Simulation summary

Crystal & System & Theory & Remark & Result \\
\hline
bare Ru(0001) & reaction NiCp2 → C10H9Ni* + H* (by C-H scission; NiCp2 = bis(cyclopentadienyl)nickel) at a full inhibitor layer of (dimethylamino)trimethylsilane (bound by SiMe3(NMe2) → SiC5H14N* + ½ H2; 1.9 per nm²), less one molecule per cell,, 1.57 nm² cell & optB88-vdW//r²SCAN+rVV10 & not checked against measurements & reaction energy with the products still adsorbed, referenced to the separated reactants -3.56 eV \\
disordered RuO2 layer on Ru(0001), with 3.8 OH per nm² (a model of ruthenium's native oxide), carrying the product of O-H* + RuO4 → O-RuO3(OH)* & reaction RuO3(OH)* + H2 → (RuO3(OH)·H2)* (with its H-H bond parted), 1.57 nm² cell & r²SCAN+rVV10 & one patch of a glass that a learned potential made; the reference surface relaxed to a lower form; the surface rearranged as it relaxed & H-O distance at the transition state (a bond that the reaction forms, shorter of two) 1.40 Å; H-O distance at the transition state (a bond that the reaction forms, longer of two) 1.50 Å; H-H separation in the transition state, bond broken in the reaction 0.91 Å; lower bound on the saddle-point imaginary frequency 1284 1/cm; ΔE_ZPE of the transition state with respect to the isolated reactants 0.08 eV \\
clean (100)-oriented TiN surface & reaction [C6H5N]H* + MoO2(acac)2 → [C6H5N]MoO(OH)(acac)2* (MoO2(acac)2 = bis(acetylacetonato)dioxomolybdenum) at a full inhibitor layer of aniline (bound by aniline → C6H6N* + ½ H2; 4.5 per nm²), 1.78 nm² cell & optB88-vdW//r²SCAN+rVV10 & not checked against measurements; from a constrained structure, not a true saddle; its electronic state is in doubt & energy of the transition state with respect to the separated reactants 4.26 eV; ETS − EIS, with the adsorbed state as initial state (IS) 5.12 eV \\
(-111) facet of monoclinic HfO₂ bearing 2.3 terminal and 2.3 bridging hydroxyl (OH) groups per square nanometer & reaction MoO2Cl2 → MoO2Cl* + Cl* at a full inhibitor layer of butanethiol (bound by BuSH + OH* → C4H9S* + H2O; 3.8 per nm²), 1.31 nm² cell & ωB97M-V//r²SCAN+rVV10 & not checked against measurements; in the adsorbed product the ligand only bridges to the surface & reaction energy with the products still adsorbed, referenced to the separated reactants -1.33 eV \\
(OH + H)/Si(100)-(2×1) (1 OH and 1 H per dimer, all OH on the same side of the row) & reaction Si-H* + Ru(dmbd)(CO)3 → Si-Ru(CO)3(dmbd·H)* (Ru(dmbd)(CO)3 = tricarbonyl(2,3-dimethylbutadiene)ruthenium), 1.18 nm² cell & optB88-vdW//r²SCAN+rVV10 & not checked against measurements & reaction energy with the products still adsorbed, referenced to the separated reactants -0.51 eV \\
hexagonal La₂O₃(0001) surface with a hydroxyl density of 10.0 OH/nm² & reaction [C6H6N]* + HfCl4 → Cl* + [C6H6N]HfCl3 at a full inhibitor layer of aniline (bound by aniline + OH* → C6H6N* + H2O; 3.3 per nm²), 1.20 nm² cell, gas at 10 Pa & transition-state theory on r²SCAN+rVV10 & not checked against measurements; from a constrained structure, not a true saddle; in the adsorbed product the ligand only bridges to the surface; other bonds change too; the constraint may raise the top; the products lie above the transition state; the slab has a lower form; the surface has many forms, and lower ones may exist; with estimated vibrations & log10(net TOF / s⁻¹) at 150 °C, without competing reactions 2.8; log10(net TOF / s⁻¹) at 250 °C, without competing reactions 1.9; log10(net TOF / s⁻¹) at 350 °C, without competing reactions 1.2 \\
SiOCH model surface of methylated a-SiO₂ (2.8 Si-CH₃/nm², 1.4 OH/nm²) & bis(ethylcyclopentadienyl)ruthenium adsorbed on a full inhibitor layer of (3-aminopropyl)triethoxysilane (bound by APTES + H* → SiC7H18NO2* + C2H6O; 0.7 per nm²), 1.45 nm² cell, gas at 10 Pa & transition-state theory on HSE06-D3(BJ)//r²SCAN+rVV10 & not checked against measurements; one patch of a glass that a learned potential made; the slab may have a lower form; with estimated vibrations & log10 of the equilibrium fractional coverage by the intact molecule at 250 °C, ignoring reactions -6.3 \\
amorphous Al₂O₃ with 7.2×10¹⁴ OH/cm² & reaction O-H* + MoCl5 → O-MoCl4* + HCl at a full inhibitor layer of FC6H4NH2 (bound by FC6H4NH2 + OH* → C6H5NF* + H2O; 3.6 per nm²), less one molecule per cell,, 1.11 nm² cell & r²SCAN+rVV10 & not checked against measurements; one patch of a glass that a learned potential made; the slab has a lower form & energy of the transition state with respect to the separated reactants -0.34 eV; ETS − EIS, with the adsorbed state as initial state (IS) 1.21 eV; ΔETS = ETS(with inhibitor) − ETS(without inhibitor), best site on each surface 0.97 eV \\
amorphous MoO₃ slab with a surface OH density of 4.1 per nm², modeling the native oxide on molybdenum & reaction Hf(NMe2)4 → Hf(NMe2)3* + NMe2* (Hf(NMe2)4 = tetrakis(dimethylamido)hafnium) at a full inhibitor layer of acetic acid (bound by AcOH + OH* → C2H3O2* + H2O; 4.1 per nm²), less one molecule per cell,, 1.46 nm² cell, gas at 10 Pa & transition-state theory on r²SCAN+rVV10 & not checked against measurements; from a constrained structure, not a true saddle; its electronic state is in doubt; one patch of a glass that a learned potential made; the reference layer relaxed to a lower form; with estimated vibrations & log10 of the prefactor of the reaction from the adsorbed state in s⁻¹ at 250 °C 11.2 \\
amorphous WO₃ with an OH density of 4.1 nm⁻², as a model of native W oxide & reaction O-H* + MoO2Cl2 → O-MoO2Cl* + HCl at a full inhibitor layer of trimethoxy(propyl)silane (bound by Si(nPr)(OMe)3 + H* → SiC5H13O2* + CH4O; 2.0 per nm²), 1.46 nm² cell & HSE06-D3(BJ)//r²SCAN+rVV10 & not checked against measurements; a product has no bond to the surface, and might desorb; a surface atom is drawn up, over an unknown barrier; one patch of a glass that a learned potential made & reaction energy with the products still adsorbed, referenced to the separated reactants -0.01 eV \\
wurtzite-structure (B4) CoO(0001) with 5.7 bridging OH per nm², standing in for the native oxide of cobalt & reaction C6H11O* + H* → C6H12O at a full inhibitor layer of 3-hexyne (bound by hexyne + H* → C6H11*; 2.8 per nm²), 1.40 nm² cell & HSE06-D3(BJ)//r²SCAN+rVV10 & r2SCAN+rVV10 missed its lab check on layers' densities and losses; the saddle may be that of another motion & reaction barrier 1.90 eV \\
bare Pt(111) surface & H2O adsorbed on a full inhibitor layer of acetic acid (bound by AcOH → C2H3O2* + ½ H2; 7.2 per nm²), 1.67 nm² cell, gas at 10 Pa & transition-state theory on rev-vdW-DF2//r²SCAN+rVV10 & r2SCAN+rVV10 missed its lab check on layers' densities and losses; includes a rearrangement of the surface & log10 of the equilibrium fractional coverage by the intact molecule at 250 °C, ignoring reactions -7.4 \\
amorphous Si₃N₄ with 4.3×10¹⁴ cm⁻² NH₂ and 4.3×10¹⁴ cm⁻² NH & reaction N-H* + MoO2Cl2 → N-MoO2Cl* + HCl at a full inhibitor layer of octylphosphonic acid (bound by OctPO3H2 + NH2* → PC8H18O3* + NH3; 4.3 per nm²), 1.16 nm² cell, gas at 10 Pa & transition-state theory on r²SCAN+rVV10 & not checked against measurements; from a constrained structure, not a true saddle; its edge-sharing tetrahedra may be unusually reactive; one patch of a glass that a learned potential made; other bonds change too; the slab has a lower form; the true top may be higher; with estimated vibrations & Arrhenius activation energy Ea with the adsorbed state as initial state, T = 400 °C 1.58 eV; log10 of the prefactor of the reaction from the adsorbed state in s⁻¹ at 400 °C 12.4; log10 of the rate constant from the adsorbed state in s⁻¹ at 400 °C 0.5; log10 of the reaction probability at 400 °C -14.1 \\
Si₀.₅Ge₀.₅(100) carrying OH on the Si and H on the Ge of each dimer, alternately on either side of the row & reaction O-H* + Ru(EtCp)2 → O-Ru(EtCp)* + EtCpH (Ru(EtCp)2 = bis(ethylcyclopentadienyl)ruthenium), 1.22 nm² cell & HSE06-D3(BJ)//r²SCAN+rVV10 & not checked against measurements; one random arrangement of the alloy & reaction energy with the products still adsorbed, referenced to the separated reactants 0.48 eV; reaction energy from the separated reactants to the separated products 2.07 eV; reaction energy from the separated reactants to the separated products, with the surface annealed 1.53 eV; reaction energy for desorption of the gaseous product 1.60 eV \\
bare Cu(111) surface & reaction [C4H9O3P]H* + HfI4 → [C4H9O3P]HfI3* + HI at a full inhibitor layer of butylphosphonic acid (bound by BuPO3H2 → PC4H10O3* + ½ H2; 5.4 per nm²), 1.48 nm² cell, gas at 10 Pa & transition-state theory on r²SCAN+rVV10 & not checked against measurements; from a constrained structure, not a true saddle; the final products' energy is unknown; with estimated vibrations & log10(net TOF / s⁻¹) at 150 °C, without competing reactions -42.6; log10(net TOF / s⁻¹) at 250 °C, without competing reactions -34.7; log10(net TOF / s⁻¹) at 350 °C, without competing reactions -29.4 \\
bare cubic TaN(100), distorted & reaction MoO2Cl2 → MoO2Cl* + Cl* at a full inhibitor layer of (dimethylamino)trimethylsilane (bound by SiMe3(NMe2) → SiC5H14N* + ½ H2; 1.9 per nm²), 1.54 nm² cell, gas at 10 Pa & transition-state theory on rev-vdW-DF2//r²SCAN+rVV10 & not checked against measurements; an unconfirmed saddle; its electronic state is in doubt; the ideal slab's distortion is peculiar to this cell; with estimated vibrations & log10 of the rate constant from the adsorbed state in s⁻¹ at 400 °C 10.9; log10 of the rate constant of the reverse reaction in s⁻¹ at 400 °C 10.3; base-10 logarithm of the per-site forward rate in s⁻¹ at 400 °C, assuming no reverse reaction 4.2 \\